Computed values

| compound | case | theory | remark | highest gallium-71 quadrupolar coupling magnitude C_Q across 6 sites where the atom is gallium [MHz] | 1σ scatter in the magnitude of C_Q(⁷¹Ga) over 6 sites occupied by Ga [MHz] |
|---|---|---|---|---|---|
| Ga-Zn-O in the amorphous phase (Ga:Zn at. ratio 1:5) | metal atom (of those within 4 Å) whose 1s level changes most at interstitial H (charge +1) | r2SCAN meta-GGA | such values missed their lab check; a learned potential made the glass; some sites include a lasting rearrangement of the glass | 23.3 | 3.1 |